Within GAM, a neutral Rb-on-K antisite in Rb2KAu3Bi2 [R-3m] (32-atom cell, from the pure elements) (remark: doubtful: it includes the strain energy of another functional's geometry) is found to have a formation energy E_f of -0.05 eV.
V_Ni^0 (site 2 of 3) in Ir3Ni5 [Cmmm] (32-atom cell, Ni-rich) was studied in DFT-r2SCAN, where its formation energy E_f equals 1.59 eV.
Within r2SCAN+SOC, a neutral Rh-on-In antisite in Rh2InP [Pmmn] (32-atom cell, from the pure elements) (remark: doubtful: it includes the strain energy of another functional's geometry) is found to have a formation energy E_f of 2.36 eV.
Li_i^0 in LuAlO3 [Imma] (40-atom cell, from the pure elements) was studied in DFT-PBEsol, where its formation energy E_f equals 3.99 eV.
O_i^0 in TaC [P6_3/mmc] (36-atom cell, Ta-rich) was studied in DFT-r2SCAN, where its formation energy E_f equals 0.04 eV.
Within DFT (LDA), Si_C^0 (next to 4 Si) in TiSi2C3 [P3m1] (54-atom cell, from the pure elements) (remark: doubtful: it includes the strain energy of another functional's geometry) is found to have a formation energy E_f of 2.00 eV.
V_Ga^0 (site 4 of 5) in InGa5P2As4 [Cm] (36-atom cell, from the pure elements) was studied in OFR2 (remark: doubtful: it includes the strain energy of another functional's geometry), where its formation energy E_f equals 3.53 eV.
V_O^0 (next to 1 Os) in Ca2OsInO6 [P2_1/c] (40-atom cell, from the pure elements) was studied in r2SCAN+rVV10 (remark: not the ground state), where its formation energy E_f equals 4.85 eV.
Within rMS-RPBEl, Mg_Zn^0 in Sr5MgZn2 [Fmmm] (32-atom cell, from the pure elements) (remark: doubtful: it includes the strain energy of another functional's geometry) is found to have a formation energy E_f of 0.48 eV.
V_In^0 (site 2 of 3) in Cu2In3Ga [P-4m2] (24-atom cell, from the pure elements) was studied in DFT-HSE06 (remark: doubtful: it includes the strain energy of another functional's geometry), where its formation energy E_f equals 1.10 eV.
Al_As^0 (next to 4 Ga) in Ga3AlN2As2 [Pm] (32-atom cell, from the pure elements) was studied in PET-OMAD-S (machine-learned potential), where its formation energy E_f equals -1.16 eV.
Within DFT (LDA), Ga_Mg^0 (next to 1 Ga, 10 Mg and 1 Mn) in Mg14MnGa [P-6m2] (48-atom cell, from the pure elements) (remark: doubtful: it includes the strain energy of another functional's geometry) is found to have a formation energy E_f of -0.16 eV.
Ag_Y^0 (site 2 of 3) in CaY3Ag4 [P4/mmm] (32-atom cell, from the pure elements) was studied in PET-OMat-S (machine-learned potential), where its formation energy E_f equals 0.96 eV.
Within r2SCAN+D3(BJ)-ATM, Cu_i^0 in RhTaO4 [P2/c] (48-atom cell, from the pure elements) is found to have a formation energy E_f of 3.47 eV.
Within DFT-HSE06, O_i^0 in YAlSi [P31m] (27-atom cell, from the pure elements) (remark: doubtful: it includes the strain energy of another functional's geometry) is found to have a formation energy E_f of -3.38 eV.
V_O^0 in KLuO2 [R-3m] (28-atom cell, from the pure elements) was studied in DFT (LDA) (remark: doubtful: it includes the strain energy of another functional's geometry), where its formation energy E_f equals 7.13 eV.